Calculated properties

We ran PET-OMat-S (machine-learned potential) on TaW in Cmmm, No. 65 (-1.2% biaxial strain in the (001) plane) (remark: without LO-TO splitting) and found that its highest Γ-point phonon frequency is 189 1/cm.

When CoNi3Al4 in Im-3m (+0.5% biaxial strain in the (001) plane) is calculated with MEAM (force field), the E(ε) − E(0) is -0.196 meV atom⁻¹ and the average in-plane stress (tensile positive) is -0.558 GPa.

We ran WC on orthorhombic zinc germanium nitride in Pna21, No. 33 and found that its calculated band gap E_g is 1.85 eV. Experimentally, it has a band gap of 3.3 eV (orthorhombic, direct).

When ordered Sn0.5Si4.5C in P3, No. 143 (-2% biaxial strain in the (0001) plane) is calculated with GFN1-xTB (tight binding), the mean atomic volume is 17.7 Å³/atom.